Calculated properties

Crystal, Symmetry, Case, Functional, Energy relative to the unstrained structure [meV atom⁻¹], σ_uniaxial (tensile > 0) [GPa]
HfPdAg, I4mm, -0.5% uniaxial strain along [110], CHGNet 0.3.0 (machine-learned potential), 0.132, -0.454